| formula | case | functional | remark | gas-phase electronic energy component of the Gibbs free energy of activation at 25 °C [kJ mol⁻¹] | continuum solvation contribution to ΔG‡ at 25 °C [kJ mol⁻¹] | zero-point correction to the Gibbs free energy barrier at 25 °C [kJ mol⁻¹] | thermal enthalpy contribution to ΔG‡ at 25 °C [kJ mol⁻¹] | activation entropy term −TΔS‡ at 25 °C [kJ mol⁻¹] |
|---|---|---|---|---|---|---|---|---|
| aqueous-phase water attack that cleaves the Si-O bond of a low-k carbon-doped oxide model (the Si(CH3)(OH)2-OH cluster) | 3 further explicit waters, in pure water, associative path | ωB97M-V/SMD//B3LYP-D4 | this method missed its lab check | 31.4 | 20.5 | 15.0 | -5.6 | 54.3 |
| hydrolysis of the Si-Si bond in SiH2(SiH3)-SiH3 (a cluster model of silicon) in aqueous solution | 1 further explicit water, in pure water, direct path with no adduct | ωB97M-V/SMD//B3LYP-D4 | this method missed its lab check | 160.5 | -39.6 | 1.4 | -2.7 | 38.8 |
| wet-etch step in which aqueous HF2⁻ breaks the Ge-O bond of the GeO2 cluster model Ge(OH)3-OGe(OH)3 | no further explicit waters, etchant at 1 mol/L, associative path | ωB97M-V/SMD//B3LYP-D4 | this method missed its lab check; the vibrations don't confirm a saddle; with so few waters the barrier may be far off | 81.9 | -49.2 | 0.5 | -0.4 | 0.2 |
| the aqueous cleavage of the Si-C bond of Si(OH)2F-CH2SiH3 (a cluster model of SiC or SiCO) by HF with H3O⁺ | 3 further explicit waters, etchant at 1 mol/L, its parts already together, associative path | ωB97M-V/SMD//B3LYP-D4 | this method missed its lab check | 27.6 | 48.9 | 13.9 | -2.4 | 61.2 |
| reaction in which aqueous acid, as H3O⁺, hydrolyzes the Ti–N bond of a TiF3-NHTi(OH)3 cluster mimicking an oxidized titanium nitride surface | 3 further explicit waters, etchant at 1 mol/L, hydrolysis | ωB97M-V/SMD//B3LYP-D4 | this method missed its lab check; the metal has fewer neighbors than in many solids, so may react far more easily than its film; the metal may hold too few waters; ωB97M-V's barriers on metals are below measured ones; forms with a further bridge, which can be much lower, were left out | 90.4 | -36.4 | -15.1 | -0.9 | 2.0 |
| Si-Si bond oxidation by H2O2 in water (silicon cluster model Si(OH)3-SiH2SiH3) | 3 further explicit waters, etchant at 1 mol/L, multistep oxidation | ωB97M-V/SMD//B3LYP-D4 | this method missed its lab check | -18.4 | 61.4 | 7.1 | -4.9 | 62.2 |
| the aqueous oxidation of the Si-C bond of Si(OH)2F-CH2SiH3 (a cluster model of SiC or SiCO) by H2O2 | 3 further explicit waters, etchant at 1 mol/L, multistep oxidation | ωB97M-V/SMD//B3LYP-D4 | this method missed its lab check; probably too high, as this functional overestimates saddles with a long O-O bond | 42.1 | 42.3 | 4.2 | -2.2 | 57.5 |
| aqueous cleavage of the Si-O bond of Si(CH=CH2)(CH3)2-OSiH3 (a cluster model of a silylated oxide or low-k film) by OH⁻ | 3 further explicit waters, etchant at 1 mol/L, associative path | ωB97M-V/SMD//B3LYP-D4 | this method missed its lab check | -61.4 | 56.4 | 10.4 | -2.9 | 60.9 |
| aqueous-phase Si–N bond breaking by HF in silicon nitride modeled by the Si(NHSiH3)2(NH2)-NHSiH3 cluster | 3 further explicit waters, etchant at 1 mol/L, associative path | ωB97M-V/SMD//B3LYP-D4 | this method missed its lab check; probably overstates the barrier, as another protonated group would leave first; ωB97M-V's Si-N barriers are far below those from measured etch rates | 75.2 | 5.2 | -8.9 | -4.6 | 9.2 |
| Si–O bond cleavage in Si(OSiH3)2F-OSiH3 (a cluster model of SiO2) by F⁻ in aqueous solution | 3 further explicit waters, etchant at 1 mol/L, associative path | ωB97M-V/SMD//B3LYP-D4 | this method missed its lab check; rough, as its top isn't a saddle | -73.2 | 67.3 | 11.4 | -5.9 | 73.3 |
| Ge-H scission in the SiGe cluster model GeH2(SiH3)-H by H2O, assisted by NH3, in water | 3 further explicit waters, etchant at 1 mol/L, direct path with no adduct | ωB97M-V/SMD//B3LYP-D4 | this method missed its lab check; ωB97M-V's barriers for Ge and SiGe are far above those from measured etch rates | 165.1 | -56.4 | -7.3 | 1.2 | 44.2 |
| the aqueous cleavage of the Mo-O bond of MoO2(OH)-OMoO2OH (a cluster model of MoO3) by F⁻ | 1 further explicit water, etchant at 1 mol/L, a path on which the metal first binds the new group | ωB97M-V/SMD//B3LYP-D4 | this method missed its lab check; the metal has fewer neighbors than in many solids, so may react far more easily than its film; the metal may hold too few waters; with so few waters the barrier may be far off; ωB97M-V's barriers on metals are below measured ones; forms with a further bridge, which can be much lower, were left out | 48.9 | 7.3 | -16.1 | -2.1 | 1.9 |